Task: estimate the r2SCAN+U result for W3O7F [Cmmm].
Answer: 5d-projected electron count per W site in the occupied bands 3.2, W 5d-band center vs. E_F (occupied states) -6.00 eV, 2p-projected electron count per O site in the occupied bands 4.9, O 2p-band center vs. E_F (occupied states) -5.71 eV, 2p-projected electron count per F site in the occupied bands 5.6 and F 2p-band center vs. E_F (occupied states) -6.90 eV

Q: What does DFT (r2SCAN) give for Sc6ZnTe2 [P-62m]?
A: The d_NN(Sc–Zn) is 2.71 Å and the d_NN(Sc–Te) is 2.98 Å.

Task: estimate the r2SCAN+rVV10 result for C22H40N4 [P-1].
Answer: hole effective mass along a direction 17° from [1−10] 14 m₀

Task: estimate the DFT (r2SCAN) result for Sc5NiPd2 [Pbam].
Answer: interband ε_2 at 3 eV 11 and interband ε_2 at 5 eV 7.3

Q: What does DFT (r2SCAN) give for Mg8IrAu2 [C2/m]?
A: The E_form is -0.4 eV atom⁻¹.

Task: estimate the DFT (r2SCAN) result for MgTi2Ir2 [P4/mbm].
Answer: worst-axis resistivity scaling figure of merit ρ_0 × λ 15.0 ×10⁻¹⁶ Ω m²

Q: What does r2SCAN+U give for CaLaMnSnO6 [P1]?
A: The magnetic moment is 0.4 μ_B/atom.

Task: estimate the r2SCAN+U result for TlAlVF6 [Imma].
Answer: magnetic transition temperature from mean-field theory (MFT) 19 K, paramagnetic Curie–Weiss temperature -19 K, spin wave (SW) bandwidth W_SW 3.3 meV and maximum spin wave speed c_max 1.8 km/s

Q: What does DFT (r2SCAN) give for LiBiIn4S8 [R3m]?
A: The m_e* in the ab plane is 0.19 m₀ and the electron m* (∥ c) is 0.16 m₀.

Q: What does DFT (r2SCAN) give for TiFe4Al8 [I4/mmm]?
A: The EFG V_zz (Ti) is -0.02 ×10²¹ V/m², the EFG V_zz (Fe) is -3.15 ×10²¹ V/m² and the η of the EFG at Fe is 0.52.

Task: estimate the DFT (r2SCAN) result for LaZn2P2 [P-3m1].
Answer: computed E_gap 0.0 eV

Task: estimate the r2SCAN+rVV10 result for Bi2CuScSe5 [Cmc21].
Answer: average QTAIM charge of Bi 1.11 e, average QTAIM charge of Cu 0.35 e, average QTAIM charge of Sc 1.77 e and average QTAIM charge of Se -0.87 e